Simulation summary

The (1 1 0) face of Heusler SnPd$_2$Hf (11.5 Å thick) was studied in HISS, where its calculated VBM–CBM gap equals 0.00 eV. Ti4VGe3 (I4/mcm) was studied in PBEsol, where its lowest zone-centre optic mode frequency (negative when imaginary) equals 112.0 1/cm.